DFT results

According to transition-state theory on rev-vdW-DF2//r²SCAN+rVV10 (no better than guessing on published processes), the initial uptake of RuO4 after the inhibitor (dimethylamino)trimethylsilane (100 Pa; a layer with a one-molecule gap in each cell wherever it stays) on bare TiN(100) versus amorphous SiO$_{2}$ with 4.1 OH per nm² (precursor partial pressure 10 Pa) (remark: this method missed its lab check on sticking probabilities; first steps on ideal surfaces, not a film's selectivity; one patch of a glass that a learned potential made; the slab has a lower form; this approach missed its lab check on selectivity; uptake on SiO2 may be too high; uptake on TiN(100) may be too high) has a base-10 logarithm of the TiN(100)-to-SiO$_{2}$ uptake rate ratio at 150 °C of 14.9 and a base-10 logarithm of the TiN(100)-to-SiO$_{2}$ uptake rate ratio at 250 °C of 13.2.